Simulation summary

tetragonal Na2BeSiTe4 (I-42m, No. 121)
functional: r2SCAN+rVV10
density: 4.61 g/cm³
cohesive energy: 3.19 eV/atom

triclinic Cs12Zr6AsF33 (P1, No. 1)
functional: r²SCAN
density: 4.34 g/cm³
cohesive energy: 4.97 eV/atom

monoclinic mercuric chromate (P21/c, No. 14)
functional: r2SCAN+rVV10
density: 6.37 g/cm³
energy above competing phases: -39 meV/atom
cohesive energy: 4.00 eV/atom
experiment: density = 6.14 g/cm³

tetragonal CaRhGeH (P4/nmm, No. 129)
functional: r²SCAN
density: 5.40 g/cm³
cohesive energy: 3.92 eV/atom
states at Fermi level: 0.275 per eV per atom

rhombohedral CsSnH3 (R3m, No. 160)
functional: r2SCAN+rVV10
density: 3.92 g/cm³
energy above competing phases: 49 meV/atom
cohesive energy: 2.39 eV/atom

LiMgCoAl3 (P3m1)
functional: r²SCAN
density: 3.34 g/cm³
energy above competing phases: 196 meV/atom
cohesive energy: 3.22 eV/atom
states at Fermi level: 0.26 per eV per atom

tetragonal YbZnAlH (P4/nmm, No. 129)
functional: r²SCAN
density: 7.24 g/cm³
energy above competing phases: 50 meV/atom
cohesive energy: 2.82 eV/atom
states at Fermi level: 0.55 per eV per atom

hexagonal YMgPd2As2 (P63/mmc, No. 194)
functional: r²SCAN
density: 7.22 g/cm³
energy above competing phases: 60 meV/atom
cohesive energy: 4.23 eV/atom
states at Fermi level: 0.23 per eV per atom

tetragonal aluminum thiophosphate (I-4, No. 82)
functional: r2SCAN+rVV10
density: 2.33 g/cm³
energy above competing phases: -15 meV/atom
cohesive energy: 3.95 eV/atom

BiSBr (C2/m)
functional: r2SCAN+rVV10
density: 6.34 g/cm³
energy above competing phases: 30 meV/atom
cohesive energy: 2.99 eV/atom
experiment: BiSBr (Pnma): density = 6.83 g/cm³ (298 K, X-ray)

tetragonal Ba4Hf3PoO12 (P4/mbm, No. 127)
functional: HSE
density: 8.19 g/cm³
energy above competing phases: 17 meV/atom

tetragonal Li5Pt2 (P4/mbm, No. 127)
functional: r2SCAN+rVV10
density: 6.77 g/cm³
energy above competing phases: 14 meV/atom
cohesive energy: 3.34 eV/atom
states at Fermi level: 0.26 per eV per atom

Y2MgZnPb2 (Immm), no spin
functional: r²SCAN
density: 7.47 g/cm³
states at Fermi level: 0.286 per eV per atom

rhombohedral Sc2Zn3Ge (R-3m, No. 166)
functional: GGA-PBEsol
density: 6.08 g/cm³
states at Fermi level: 0.69 per eV per atom

LiTaO3 (Pnna)
functional: r²SCAN
density: 7.08 g/cm³
energy above competing phases: 36 meV/atom
cohesive energy: 6.52 eV/atom
experiment: LiTaO3 (trigonal, R3c): density = 7.45 g/cm³ (single crystal, 298 K)

monoclinic Sn2SiS4 (P2/c, No. 13)
functional: r2SCAN+rVV10
density: 3.55 g/cm³
energy above competing phases: 64 meV/atom
cohesive energy: 4.00 eV/atom
experiment: Sn2SiS4 (monoclinic, P21/c): density = 3.869 g/cm³ (X-ray density)

cubic zirconium monoboride
functional: r²SCAN
density: 5.72 g/cm³
energy above competing phases: 357 meV/atom
cohesive energy: 6.37 eV/atom
states at Fermi level: 0.55 per eV per atom
experiment: density = 6.7 g/cm³ (NaCl type, from X-rays)

CsKMg2F6 (P4/mmm)
functional: r²SCAN
density: 4.06 g/cm³
energy above competing phases: 29 meV/atom
cohesive energy: 4.53 eV/atom

CdCN2 (P63/mmc)
functional: r²SCAN
density: 4.79 g/cm³
energy above competing phases: 8 meV/atom
cohesive energy: 4.58 eV/atom

tetragonal barium hydride (P42/mnm, No. 136)
functional: r2SCAN+rVV10
density: 3.12 g/cm³
energy above competing phases: 206 meV/atom
cohesive energy: 2.75 eV/atom
experiment: BaH2 (distorted PbCl2 type, Pnma): density = 4.15 g/cm³

monoclinic PdPtSBr2 (Cm, No. 8)
functional: r2SCAN+rVV10
density: 7.17 g/cm³
energy above competing phases: 31 meV/atom
cohesive energy: 3.74 eV/atom

trigonal LuY4In3 (P-31m, No. 162)
functional: r²SCAN
density: 6.30 g/cm³
cohesive energy: 4.03 eV/atom
states at Fermi level: 0.892 per eV per atom

triclinic K5V3F20 (P-1, No. 2)
functional: r2SCAN+rVV10
density: 2.94 g/cm³
cohesive energy: 4.40 eV/atom

tetragonal strontium molybdate (P4/nbm, No. 125)
functional: r2SCAN+rVV10
density: 4.80 g/cm³
cohesive energy: 5.99 eV/atom
experiment: SrMoO4 (scheelite, I41/a): density = 4.662 g/cm³

rhombohedral ThReN3 (R-3c, No. 167)
functional: r2SCAN+rVV10
density: 12.63 g/cm³
energy above competing phases: 5 meV/atom
cohesive energy: 6.84 eV/atom
states at Fermi level: 0.50 per eV per atom

YLF (YLF)
functional: r²SCAN
density: 4.00 g/cm³
energy above competing phases: -10 meV/atom
cohesive energy: 5.59 eV/atom
experiment: density = 3.98 g/cm³ (single crystal, 300 K)

orthorhombic CeNiC2 (Amm2, No. 38)
functional: r²SCAN
density: 7.02 g/cm³
energy above competing phases: -46 meV/atom
cohesive energy: 6.30 eV/atom

triclinic tin monosulfide (P1, No. 1)
functional: r²SCAN
density: 4.75 g/cm³
cohesive energy: 3.57 eV/atom
experiment: SnS (Pnma): density = 5.08 g/cm³ (288 to 298 K), cohesive energy = 682 kJ/mol, or 3.53 eV per atom (heats of formation)

hexagonal YAuSn (P63mc, No. 186), spin-unpolarized
functional: r²SCAN
density: 9.51 g/cm³
cohesive energy: 4.51 eV/atom
states at Fermi level: 0.12 per eV per atom

RbKPtBi2 (Cmcm)
functional: r2SCAN+rVV10
density: 7.09 g/cm³
energy above competing phases: -13 meV/atom
cohesive energy: 3.03 eV/atom

hexagonal LiCaP (P63/mmc, No. 194)
functional: r2SCAN+rVV10
density: 2.26 g/cm³
energy above competing phases: 26 meV/atom
cohesive energy: 3.64 eV/atom

tetragonal thorium monotelluride (I41md, No. 109)
functional: r²SCAN
density: 9.27 g/cm³
energy above competing phases: 37 meV/atom
cohesive energy: 5.31 eV/atom
states at Fermi level: 0.27 per eV per atom
experiment: ThTe (CsCl type, Pm-3m): density = 10.65 g/cm³ (X-ray density)